r²SCAN+D4 gives BSe (R3̄m, No. 166) a ΔEf of -0.23 eV/atom.
RPA@r²SCAN gives Al2HfN2 (R-3m) a ΔEf of -1.01 eV/atom.
r2SCAN gives Mg2YCu2 (I4/mmm) a ΔEf of -0.14 eV/atom.
PET-OMat-S+D3(BJ) (machine-learned potential) gives KNa₂TlBr₃Cl (Pm, No. 6) a ΔEf of -1.72 eV/atom.
HSE06 predicts that Zn₂Al₇ (P3̄1m, No. 162) (remark: doubtful: it includes the strain energy of another functional's geometry) has a ΔEf of 0.03 eV/atom.
BLYP predicts that CaLaPd (I4mm, No. 107) has a ΔEf of -0.59 eV/atom.
TM predicts that Sr4Sb2O (I4mm) (remark: doubtful) has a ΔEf of -1.65 eV/atom.
AM05 gives LuTl₂InCl₆ (R3, No. 146) a ΔEf of -1.54 eV/atom.
r2SCAN predicts that ScLaAgCu (F4̄3m, No. 216) has a ΔEf of -0.14 eV/atom.
SCAN+rVV10 predicts that HfNb₂Se₆ (P3̄1m, No. 162) has a ΔEf of -1.05 eV/atom.
vdW-DF2 gives AgCuCdGeSe₄ (I4̄, No. 82) a ΔEf of -0.33 eV/atom.
SevenNet-0 (machine-learned potential) gives YIn₂AlN₄ (Cmmm, No. 65) a ΔEf of -0.54 eV/atom.
LDA predicts that Sr₄AsBiO (I4mm, No. 107) (remark: doubtful: it includes the strain energy of another functional's geometry) has a ΔEf of -1.70 eV/atom.
PET-OMAD-S (machine-learned potential) gives SrSn3Se4 (Pm-3m) a ΔEf of -0.85 eV/atom.
PET-MAD-S 1.6 (machine-learned potential) predicts that LaYSeTe (R3m, No. 160) has a ΔEf of -1.93 eV/atom.
r2SCAN gives MgBe₄SSe₄ (I4̄m2, No. 119) a ΔEf of -1.05 eV/atom.